Computed values

NbTi4C3N2 (R-3m), neutral antisite carbon on the nitrogen sublattice (CN), 40-atom cell, from the pure elements by DFT-r2SCAN → defect formation enthalpy ΔHf 1.78 eV
Pd4Mo (R-3m), neutral antisite palladium on the molybdenum sublattice (PdMo), 35-atom cell, Pd-rich by DFT-PBEsol → defect formation enthalpy ΔHf -0.59 eV
SnPd6Nb (P4/mmm), neutral missing niobium atom (VNb), 32-atom cell, from the pure elements by DFT-r2SCAN → defect formation enthalpy ΔHf 1.58 eV
Ni3Pd2Ru3Ge8 (Pm), neutral antisite germanium on the nickel sublattice (GeNi) (site 2 of 3), 32-atom cell, from the pure elements by PET-OMat-S (machine-learned potential) → defect formation enthalpy ΔHf 1.97 eV
InHf4N3 (P63/mmc), neutral antisite indium on the hafnium sublattice (InHf) (6-fold site), 48-atom cell, from the pure elements by PET-MAD-S 1.6 (machine-learned potential) → defect formation enthalpy ΔHf 4.88 eV
ZnNi2Sc (P4/mmm), neutral missing scandium atom (VSc), 32-atom cell, from the pure elements by DFT (LDA) (remark: doubtful: it includes the strain energy of another functional's geometry) → defect formation enthalpy ΔHf 3.83 eV
Pt3Pd13 (Amm2), neutral He interstitial, 32-atom cell, Pd-rich by DFT-HSE06 (remark: doubtful: it includes the strain energy of another functional's geometry) → defect formation enthalpy ΔHf 3.53 eV
Ga5In3P7As (Pmm2), neutral missing indium atom (VIn) (site 1 of 3), 32-atom cell, from the pure elements by OFR2 (remark: doubtful: it includes the strain energy of another functional's geometry) → defect formation enthalpy ΔHf 4.16 eV
AlBN2 (R3m), neutral antisite boron on the aluminum sublattice (BAl), 64-atom cell, from the pure elements by DFT-PBEsol → defect formation enthalpy ΔHf -0.17 eV
ZnCaO2 (Pnma), neutral missing oxygen atom (VO) (6-fold site), 32-atom cell, from the pure elements by DFT-PBEsol → defect formation enthalpy ΔHf 4.76 eV
SnVNb14 (P4/mmm), neutral missing niobium atom (Va_Nb) (site 1 of 5), 32-atom cell, from the pure elements by MACE-MPA-0 (machine-learned potential) → defect formation enthalpy ΔHf 2.57 eV
Bi2NiAu (P-3m1), neutral antisite bismuth on the nickel sublattice (BiNi), 36-atom cell, from the pure elements by DFT-PBEsol (remark: doubtful) → defect formation enthalpy ΔHf 1.83 eV
Hf2S3 (R-3), neutral hydrogen at an interstitial site (H_i), 30-atom cell, S-rich by DFT-PBEsol (remark: doubtful: it relaxed to a cell whose proportions differ from the given one's by over 8%) → defect formation enthalpy ΔHf 0.42 eV
La4PoTe3 (Pm-3m), neutral missing polonium atom (VPo), 32-atom cell, from the pure elements by r2SCAN+SOC (remark: doubtful: it includes the strain energy of another functional's geometry) → defect formation enthalpy ΔHf 3.41 eV
RhAg3Zn4 (P4/mmm), neutral Zn vacancy (next to 8 Ag and 6 Zn), 32-atom cell, from the pure elements by DFT-HSE06 (remark: doubtful: it includes the strain energy of another functional's geometry) → defect formation enthalpy ΔHf 0.65 eV
Ga2BaSe2Te2 (Cccm), neutral antisite tellurium on the gallium sublattice (TeGa), 42-atom cell, from the pure elements by GAM (remark: doubtful: it includes the strain energy of another functional's geometry) → defect formation enthalpy ΔHf 3.03 eV
CsCuZrSe3 (Cmcm), neutral Cu-on-Se antisite (4-fold site), 36-atom cell, from the pure elements by r2SCAN+rVV10 → defect formation enthalpy ΔHf 4.04 eV
WRuIr2O8 (Cmm2), neutral Ir vacancy (site 2 of 2), 24-atom cell, from the pure elements by r2SCAN+rVV10 (remark: doubtful: it includes the strain energy of another functional's geometry) → defect formation enthalpy ΔHf 1.43 eV
Cu3KRb2As2 (R-3m), neutral missing rubidium atom (VRb), 32-atom cell, from the pure elements by PET-MAD-S 1.6 (machine-learned potential) → defect formation enthalpy ΔHf 1.06 eV
Ta11Mo5 (Pm), neutral Mo-on-Ta antisite (site 2 of 8), 32-atom cell, Ta-rich by DFT-PBEsol → defect formation enthalpy ΔHf -0.12 eV
Pd4La2Sb3As (P-4m2), neutral missing palladium atom (VPd) (site 2 of 3), 30-atom cell, from the pure elements by BEEF-vdW (remark: doubtful: it includes the strain energy of another functional's geometry) → defect formation enthalpy ΔHf 1.04 eV
AlHgCsF6 (P312), neutral cesium self-interstitial (Cs_i), 27-atom cell, from the pure elements by DFT-PBEsol → defect formation enthalpy ΔHf -1.77 eV
Al5Cu (P-6m2), neutral missing aluminum atom (VAl) (site 2 of 3), 24-atom cell, Cu-rich by PET-OMAD-S (machine-learned potential) → defect formation enthalpy ΔHf 0.59 eV
ZnSn2O3 (Pmn21), neutral missing zinc atom (VZn), 24-atom cell, from the pure elements by DFT-HSE06 (remark: doubtful: it includes the strain energy of another functional's geometry) → defect formation enthalpy ΔHf 2.69 eV